DFT results

1. the reaction Al(CH3)3Cl* + ScCl2* → Al(CH3)2Cl* + Sc(CH3)Cl2* on Al/Sc-terminated Al3Sc(111): rev-vdW-DF2 (remark: this method puts whole depositions too far uphill; an adsorbate has partly split) reaction energy (each species adsorbed separately) -0.67 eV
2. dissociation of adsorbed CH₃NH₂ into adsorbed CH₂NH₂ and H on the Al/Ni-terminated NiAl(110) surface: optB88-vdW//rev-vdW-DF2 (remark: not checked against measurements) reaction energy (each species adsorbed separately) 0.71 eV
3. the reaction Rh(cyclo[CCHCHCHCH])(C2H4)2* → Rh(C2H4)2* + cyclo[CCHCHCHCH]* on Al/Rh-terminated RhAl(110): RPBE//rev-vdW-DF2 (remark: this method puts whole depositions too far uphill) reaction energy (each species adsorbed separately) -0.32 eV
4. the reaction SiCl2N(CH3)2* → N(CH3)2* + SiCl2* on Si-terminated C54-TiSi2(111): r²SCAN+rVV10//rev-vdW-DF2 (remark: not checked against measurements) reaction energy (each species adsorbed separately) 0.41 eV
5. reaction C2H5* → C2H4* + H* on Si-terminated ZrSi2(021) (axes c < a < b): RPBE//rev-vdW-DF2 (remark: not checked against measurements) reaction energy (each species adsorbed separately) 0.47 eV
6. Mo(110) with its terrace covered by 0.9 I per nm², etch step *MoI + *I → MoI2(g) (the Mo is an adatom, and takes I from the terrace), 1.12 nm² supercell: RPBE//r²SCAN+rVV10 (remark: not checked against measurements) reaction energy (to the adsorbed products, before desorption) 0.09 eV
7. non-crystalline Ta₂O₅ with 4.7 surface OH groups per square nanometer, reaction Hf(MeCp)2Me2 → Hf(MeCp)2Me* + Me* (Hf(MeCp)2Me2 = dimethylbis(methylcyclopentadienyl)hafnium), surface cell area 1.27 nm²: HSE06-D3(BJ)//r²SCAN+rVV10 (remark: not checked against measurements; one patch of a glass that a learned potential made; the slab has a lower form) reaction energy (from the separated reactants to the adsorbed products) -1.99 eV
8. porous organosilicate glass (SiCOH) with two methyl groups to three Si (modelled as Si27C18O45H54), reaction Si-CH3 + HF → Si-F + CH4 of one molecule with one Si-CH3 bond, at one 1.83 Å bond picked as typical, with the attacked Si bonded to 3 O and 1 C, and the leaving C to 3 H and 1 Si at angles of 110°, 110° and 112° to the bond: PBE0-D3(BJ) on r²SCAN+rVV10 geometries (remark: the same calculation in r2SCAN+rVV10 missed its lab check on reaction energies; the glass is a bond-switching model) reaction energy (from the free gas and the empty glass, with the by-product removed to the gas, negative if favourable) -1.41 eV
9. the reaction RuO(C6H6)* → Ru(C6H6)* + O* on Ru(10-11): optB88-vdW//rev-vdW-DF2 (remark: this method puts whole depositions too far uphill) reaction energy (each species adsorbed separately) -0.16 eV
10. amorphous SiO2 with 4.1 OH per nm², reaction [C2H2N3]* + MoO2Cl2 → Cl* + [C2H2N3]MoO2Cl at a full inhibitor layer of 1,2,4-triazole (bound by triazole + OH* → C2H2N3* + H2O; 3.4 per nm²), 1.45 nm² cell: rev-vdW-DF2//r²SCAN+rVV10 (remark: not checked against measurements; one patch of a glass that a learned potential made; the slab has a lower form) reaction energy (from the separated reactants to the adsorbed products) -0.19 eV, reaction energy (from the separated reactants to the separated products) 0.40 eV
11. bare W(110), reaction HfCl4 → HfCl3* + Cl* at a full inhibitor layer of trimethylamine (bound by NMe3 → C3H8N* + ½ H2; 3.4 per nm²), 1.48 nm² cell: rev-vdW-DF2//r²SCAN+rVV10 (remark: not checked against measurements; the inhibitors move aside, over an unknown barrier) reaction energy (from the separated reactants to the adsorbed products) -0.79 eV
12. reaction Mo(HN(CH3)2)(N(CH3)2)2N* → Mo(N(CH3)2)2N* + HN(CH3)2* on Mo/N-terminated β-Mo2N(001): RPBE//rev-vdW-DF2 (remark: this method puts whole depositions too far uphill) reaction energy (each species adsorbed separately) -0.29 eV